Computed values

(10-10)-oriented Sc4Rh2AuCu surface (R-3m), 4.0 Å thick layer; HSE06; electronic density of states near the Fermi level (within about 0.2 eV): 0.588 states/eV per atom
SnCuCr4Se8 (I-4m2); HSE06; largest atomic spin magnetic moment: 3.119 μB
Rb2NiCl5 (I4mm), S_Cl defect (site 2 of 2), 1 out of 20; r²SCAN+rVV10; total spin moment per cell: 5 μB; largest atomic spin magnetic moment: 0.850 μB
Ra2FeTaO6 (Fm-3m); PBEsol (remark: not the ground state); largest atomic spin magnetic moment: 3.928 μB
Ru2PtAl3 (Cmmm); r2SCAN; cell volume per atom: 13 Å^3/atom
HfNbAg (P4/nmm), (100) surface, 5.1 Å film; PBEsol+DMFT; maximum dynamically screened moment of a d shell in the paramagnetic state: 0.164 μB; highest instantaneous on-site magnetic moment of the d electrons: 1.801 μB; m*/m_band: 1.049
BaFe2H6, (10-11) film, about 9 Å thick (on the ordered crystal's own axes); vdW-DF-cx; net magnetization: 0.5 μ_B/atom
(10-10)-oriented AgCuF6 surface (R-3), 6.1 Å thick layer; PBEsol; net magnetization: 0.1 μ_B/atom